Simulation summary

| crystal | method | nearest surface W distance from adsorbate N [Å] | nearest surface W distance from adsorbate Si [Å] | length of the C–N bond in the adsorbed state [Å] | length of the N–Si bond in the adsorbed state [Å] | maximum Si-C bond length within the adsorbate [Å] |
|---|---|---|---|---|---|---|
| Si(CH3)2(N(CH3)2) adsorbed on W(110) | rev-vdW-DF2 | 2.28 | 2.57 | 1.48 | 1.86 | 1.92 |